Compound; System; Theory; Remark; Result
H-passivated Si(111) (one H per top Si atom) in which 5.2 H/nm² have been swapped for I; reaction H(surface) + 1/2 I2(g) → I(surface) + 1/2 H2(g), 1.15 nm² cell; RPBE//r2SCAN+rVV10; r2SCAN+rVV10 missed its lab check on metals; mean ΔE_rxn from zero up to this coverage -0.46 eV
reaction Ru(C6H6)(chd)(g) + SiH3CH3(g) → RuSi(s) + 13/6 C6H6(g) + 7/2 H2(g); chd: 1,3-cyclohexadiene; r2SCAN+rVV10//rev-vdW-DF2; this method missed its lab check, putting depositions too far uphill; "ΔE_elec of reaction -1.43 eV; reaction free energy at 200 °C with each gas at 1 bar -3.95 eV; reaction free energy at 300 °C with each gas at 1 bar -4.38 eV; reaction free energy at 400 °C with each gas at 1 bar -4.81 eV"
reaction Ru(PhEt)(chd)(g) + 8 NH3(g) → Ru(s) + C6H6(g) + 8 HCN(g) + 14 H2(g); PhEt: ethylbenzene, chd: 1,3-cyclohexadiene; ωB97M-V with measured sublimation enthalpies; this method missed its lab check; 298 K reaction enthalpy 14.22 eV
low-density a-InGaZnO4 model with ρ = 5.53 g·cm⁻³; "O atom (of a hydroxyl; neighbours In at 2.06 Å (which has 5 O), In at 2.10 Å (6 O); H at 0.988 Å; 0.99 Å from the defect) at interstitial H (charge +1; as a hydroxyl; nearest metals In at 2.6 Å, In at 2.6 Å, Ga at 2.8 Å, Zn at 3.1 Å and In at 3.1 Å)"; HSE06 on r2SCAN geometries; "such values missed their lab check; a learned potential made the glass; includes a lasting rearrangement of the glass; the sign means little, as η is near 1"; "¹⁷O QCC (C_Q) 6.28 MHz; electric field gradient asymmetry parameter 0.75"
interstitial N in the subsurface of Al/Sc-terminated Al3Sc(111); the most weakly bound atom of an adsorbed layer of 4.6 N atoms/nm² (4 per cell), with the others left on the surface, most stable site 2.15 to 4.3 Å deep; rev-vdW-DF2; this method missed its lab check on pure metals; ΔE vs. N(ads) 0.47 eV
amorphous In-Ga-Zn oxide (In:Ga:Zn = 1:3:6); "O atom (bonded to 1 Ga and 3 Zn; 2.88 Å from the defect) at an O vacancy holding one H (charge +1; as H on metal; the missing O was bonded to 1 Ga and 3 Zn; nearest metals Zn at 1.8 Å, Zn at 1.9 Å, Zn at 2.3 Å, Ga at 2.8 Å and Zn at 3.3 Å)"; HSE06 on r2SCAN geometries; "such values missed their lab check; a learned potential made the glass"; ¹⁷O QCC (C_Q) 3.22 MHz
reaction [Mg(H2O)6]²⁺ ⇌ [Mg(OH)(H2O)5]⁺ + H⁺ in aqueous solution; -; PBE0-D3(BJ)/SMD//B3LYP-D4 with 12 explicit outer waters; "the same calculation in ωB97M-V/SMD missed its lab check; the method's mean absolute error on like measurements is 2.2 log units"; acid dissociation constant (pKa) at 25 °C 7.5
appearance of Br⁺ from gaseous GeClBr2 under electron impact (co-products: GeClBr + 2 e⁻); -; CCSD(T)//ωB97X-D3(BJ); not checked against measurements; 0 K thermochemical limit for the reaction 13.05 eV
amorphous Si3N4, surface groups: 4.3 NH2/nm² + 4.3 NH/nm²; MoCl5 adsorbed, 1.16 nm² cell; r2SCAN+rVV10; "not checked against measurements; includes a surface proton's move; one patch of a glass that a learned potential made; the slab has a lower form"; adsorption energy for molecular (undissociated) adsorption, negative if favorable -2.49 eV
monoclinic (P21/c) HfO2 with Y on 6.25% of the cation sites and compensating vacancies on 1.56% of the O sites; clamped to the polar phase's (001) plane at +3% biaxial strain, in its own lowest orientation, one quasi-random Hf30Y2O63 cell; r2SCAN+rVV10; -; "effective coordination number of Y 6.3; average bond length of Y 2.241 angstrom; effective coordination number of Hf 6.6; average bond length of Hf 2.129 angstrom; effective coordination number of O 3.4; average bond length of O 2.136 angstrom"
vacuum-separated HfO2 (001) slab containing 6 cation planes and constructed from the non-centrosymmetric orthorhombic structure (space group Pca2_1); polar axis c, 1×2 cell, with 2 × (OH⁻ added on the positive face and H⁺ added on the negative face), doped with 1 Si for Hf per 52 Å² cell, dopants in the outermost cation layer at the polarization's positive face; r2SCAN+rVV10; not checked against measurements; solution energy with α-cristobalite consumed and monoclinic HfO2 released -0.004 eV per Si
α-cristobalite SiO2(101) with 4.9 single silanols per nm²; "reaction In-O-H* + HfCl4 → In-O-HfCl3* + HCl (next cycle's ligand exchange; following O-H* + InMe3 → O-InMe2* + CH4 and then O-InMe2* + H2O → O-InMe(OH)* + CH4 and then O-InMe(OH)* + H2O → O-In(OH)2* + CH4; the grafted In is bonded to one O and one OH of the surface), 1.63 nm² cell"; HSE06-D3(BJ)//r2SCAN+rVV10; not checked against measurements; "adsorption energy before reaction (negative if bound) -2.10 eV; reaction energy from separated reactants to separated products -0.54 eV; energy of reaction from isolated reactants to isolated products, at the best site identified -0.72 eV; reaction energy ΔE, separated reactants → adsorbed products (before desorption) -0.84 eV; energy needed to release the adsorbed product into the gas phase 0.30 eV"